{"formula": "Ni5O6", "sg": "C2/m", "case": "(110) face, O-terminated, with Ni beneath, from the bulk band edges", "xc": "HSE06 hybrid DFT", "electron affinity (EA) [eV]": 5.17}
{"formula": "Ba5Fe4S11", "sg": "Pmn21", "case": "(100) surface, ending in S over Ba and BaS, from the bulk band edges", "xc": "HSE06 hybrid DFT", "ionisation energy [eV]": 4.76}
{"formula": "Zn2BeO3", "sg": "Imm2", "case": "Zn vacancy (V_{Zn})", "xc": "r2SCAN with HSE06 band edges", "zero-phonon line for electron capture in charge state -1 [eV]": 1.81, "relaxation energy E_rel (electron capture, initial charge -1) [eV]": 1.03, "mean energy of the phonons coupled to electron capture by a center of charge -1 [meV]": 75, "lower-bound Huang-Rhys factor for capture of an electron by the defect with charge -1": 13.8, "classical activation energy for non-radiative electron capture by a centre of charge -1 [eV]": 0.15, "emission maximum assuming radiative electron capture by a center of charge -1 [eV]": 0.78}
{"formula": "ScZr5N6", "sg": "C2/m", "case": "(131) face, ScZr5N6-terminated, with ScZr5N6 beneath", "xc": "r2SCAN meta-GGA", "γ_surf [J/m2]": 1.59}